Computed values

Compound; Symmetry; Case; Method; Remark; Calculated band gap [eV]; lab value
(110) orthorhombic YRhGe surface; Pnma; 3.6 Å film; r2SCAN; -; 0.00; -
La2ZrScBiSb; Imm2; -; HSEsol; -; 0.00; -
InSbTe2S; Cm; -; HSE06+D3(BJ); -; 0.26; -
(110) orthorhombic Zr3TaSi2 surface; Fmm2; 6.8 Å film; HSE06; -; 0.00; -
YMnC2; P63/mmc; (11-20) surface, 8.4 Å film; PBEsol; doubtful; 0.00; -
NaAlSe2; I-42d; (110) surface, 9.4 Å film; HSE06; -; 3.61; -
(101) tetragonal GeSi4 surface; I41/amd; 11.5 Å film, hydrogen-capped; HSE06; -; 1.65; Si0.8Ge0.2 (alloy, amorphous): optical gap 1.62 eV (film, hydrogenated (a-Si1-xGex:H), glow discharge)
MnFe2Ge; -; (110) film, about 8 Å thick, with Co for the outermost Fe; HSE06; -; 0.00; -
monoclinic TaSn2S4Se2; Cm; sheet, 2 layers; r2SCAN+D3(BJ); -; 0.00; -
(11-20) hexagonal SrGaSi surface; P-6m2; 16.6 Å film; HSE06; -; 0.00; -
Ta5W3; R32; -; revTPSS; -; 0.00; -
(010) monoclinic Hg3S2Te surface; Cc; 6.5 Å film; r2SCAN; -; 1.16; -
monoclinic ScAg3P2O8; C2/m; -; HSE12s; -; 3.62; -
tetragonal Zn2SSe; I-42d; -; HSE06; -; 2.92; -
tetragonal LaYAuZn; P4mm; -; r2SCAN; -; 0.00; -
monoclinic BaSbP2; C2/m; -; HSE06; -; 0.00; -
monoclinic Hf2V3Mo2; C2/m; -; PBEsol; -; 0.00; -
(100) monoclinic RbMgMnCl6 surface; C2; 6.5 Å film; r2SCAN+rVV10; -; 1.21; -
(100) tetragonal MgCdS2 surface; P-4m2; 6.1 Å film; HISS; -; 3.65; -
orthorhombic Al3GaP3Sb; Amm2; -; r2SCAN; -; 0.73; -
monoclinic VSnS4; P2/c; -; rVV10; -; 0.00; -
(0001) rhombohedral Ba3SrPt3 surface; R-3; 12.0 Å film; HSE06; -; 0.00; -
(110) monoclinic Sc6N5 surface; C2/m; 4.5 Å film; HSE06; -; 0.00; -
rhombohedral Y4Ru2Ag; R-3m; -; r2SCAN+SOC; -; 0.00; -
monoclinic Cs2CuAgCrTe4; Cm; -; r2SCAN+rVV10; -; 0.00; -
MnBiO4; -; (110) film, about 8 Å thick (on the ordered crystal's own axes); HSE06; -; 0.00; -
rhombohedral Mg8ScPt6; R-3; -; r2SCAN; -; 0.00; -
(110) tetragonal TiIrO4 surface; I41md; 9.3 Å film; HSE06; -; 0.49; -
Ba3Pd3Cu; -; (001) film, about 15 Å thick (on the ordered crystal's own axes), with Zn for the outermost Pd; HSEsol+SOC; -; 0.00; -
MnSnS4; P2/m; sheet, 1 layer; LDA; -; 0.00; -
NaLi7; Im-3m; -; WC; -; 0.00; -
Zn2InAl2; -; (100) film, about 10 Å thick (on the ordered crystal's own axes), with Tl for the outermost In; HSE06; -; 0.00; -